Simulation summary

+0.5%-strained H2N–Si(O)–Si(NH)–OH dimer configuration; DFT (PBE); strain and steric energy penalty 1.81 eV per dimer; ionization energy EI 4.04 eV
H3C–Si–Si(O)–CH3 dimers at −0.5% strain; DFT (PBE); strain and steric energy penalty 1.20 eV per dimer; ionization energy EI 3.90 eV
H2N-Si-O-Si(NH)-OH dimer structure at a strain of −1%; DFT (PBE); strain and steric energy penalty 0.63 eV per dimer; ionization energy EI 3.79 eV
Si(O)–S–Si dimer terminated by F on the left and OH on the right; DFT (PBE); strain and steric energy penalty 0.81 eV per dimer; ionization energy EI 5.82 eV
HO-Si(O)(O)-Si-SH dimer structure; DFT (PBE); strain and steric energy penalty 0.46 eV per dimer
H3C–Si–O–Si–H dimers at +1.5% strain; DFT (PBE); strain and steric energy penalty 0.17 eV per dimer
H3CO-Si(O)-Si-OH dimer structure; DFT (PBE); strain and steric energy penalty 0.86 eV per dimer; ionization energy EI 4.05 eV
dimerized HO–Si(O)(O)–Si–OH surface strained by +1%; DFT (PBE); strain and steric energy penalty 0.50 eV per dimer
O-bridged dimer of Cl-terminated Si (left) and OCH3-terminated Si(O) (right); DFT (PBE); strain and steric energy penalty 0.58 eV per dimer; ionization energy EI 4.50 eV
F–Si(O)–Si–Br dimers at +1% strain; DFT (PBE); strain and steric energy penalty 0.90 eV per dimer; ionization energy EI 5.91 eV
H–Si–O–Si(NH)–H dimers at −1% strain; DFT (PBE); strain and steric energy penalty 1.11 eV per dimer
HO–Si(NH)–S–Si(O)–OH dimer on a +0.5% strained surface; DFT (PBE); strain and steric energy penalty 1.43 eV per dimer; ionization energy EI 5.08 eV
H3C–Si–O–Si–OH dimers at +1.5% strain; DFT (PBE); strain and steric energy penalty -0.02 eV per dimer; ionization energy EI 4.05 eV
H–Si–Si(O)–CH3 surface dimer under −0.5% strain; DFT (PBE); strain and steric energy penalty 1.08 eV per dimer; ionization energy EI 4.20 eV
H2N–Si–CH2–Si(O)(O)–Br dimers at +1.5% strain; DFT (PBE); strain and steric energy penalty 1.04 eV per dimer; ionization energy EI 4.63 eV
HO–Si(NH)–NH–Si–OCH3 dimer under −1% strain; DFT (PBE); strain and steric energy penalty 0.84 eV per dimer; ionization energy EI 3.71 eV
Br–Si–NH–Si–H dimer under +0.5% strain; DFT (PBE); strain and steric energy penalty 0.16 eV per dimer; ionization energy EI 4.62 eV
Si(O)–O–Si dimer capped with HO on the left and Br on the right (+0.5% strain); DFT (PBE); strain and steric energy penalty 0.43 eV per dimer
+0.5%-strained Cl–Si(O)(O)–CH2–Si–OH dimer configuration; DFT (PBE); strain and steric energy penalty 0.80 eV per dimer; ionization energy EI 4.49 eV
O-bridged dimer structure H2N–Si(NH)–O–Si–CH3; DFT (PBE); strain and steric energy penalty 1.02 eV per dimer; ionization energy EI 3.33 eV